- low-cristobalite SiO2(101) with 4.9 single silanol groups per square nanometre, reaction CoCp(CO)2 → Co(C5H5)(CO)* + CO (neutral ligand's displacement), surface supercell of 1.63 nm²: rev-vdW-DF2//r2SCAN+rVV10 (remark: not checked against measurements) activation energy from the adsorbed state 1.90 eV, saddle-point energy relative to the separated reactants 1.21 eV, backward barrier from the adsorbed products 0.01 eV, effective energy barrier including the desorption step (largest climb from any state to any later state) 2.21 eV
- (CH3)3CN dissociation step Mo((CH3)3CN)2(N(CH3)2)2* → Mo((CH3)3CN)(N(CH3)2)2* + (CH3)3CN* on Mo(110), CH3 precoverage 5.7 nm⁻², A = 1.75 nm²: r2SCAN+rVV10//rev-vdW-DF2 (remark: the same calculation in rev-vdW-DF2 missed its lab check on clean surfaces' barriers; getting through the layer probably has a higher barrier) Ea from the adsorbed reactant 0.44 eV, apparent activation barrier, referenced to the gas-phase reactant -0.54 eV
- elementary step CH3OH* → CH3* + OH* on the Al-terminated D0₂₃-ZrAl3(110) slab: harmonic transition-state theory on RPBE//rev-vdW-DF2 (remark: a lower path, on which other bonds change too, may exist) log10 of the rate constant of the forward reaction in s⁻¹ at 200 °C 0.1, log10 of the rate constant of the forward reaction in s⁻¹ at 300 °C 2.4, log10 of the rate constant of the forward reaction in s⁻¹ at 400 °C 4.0, log₁₀(k_−1/s⁻¹), reverse step, per site with θ = 1 for each reacting adsorbate, T = 300 °C -13.8, log10 of the reaction probability per incident gas molecule at 300 °C -11.2
- indium gallium oxide (amorphous, 1 In per 1 Ga), H atom (neighbours In at 1.85 Å (which has 4 O), Ga at 2.07 Å (4 O); nearest O at 2.63 and 2.65 Å) at an O vacancy holding one H (charge +1; as H on metal; the missing O was bonded to 2 In and 2 Ga; nearest metals Ga at 2.1 Å, In at 2.2 Å, Ga at 2.4 Å, In at 2.9 Å and In at 3.4 Å): r2SCAN (remark: such values missed their lab check, which had only other elements; a learned potential made the glass; the structure isn't a minimum in HSE06) nuclear quadrupole coupling constant C_Q of ²H 0.044 MHz, electric field gradient asymmetry parameter 0.26